The reaction Hf* + SiCl4(g) → [1 Si in Hf's place]* + HfCl4(g) at a top Hf atom (originally bonded to 6 O) on clean m-HfO2(-111) (1.31 nm² cell) was studied in rev-vdW-DF2//r2SCAN+rVV10 (remark: not checked against measurements), where its reaction energy ΔE of the surface conversion equals 1.01 eV.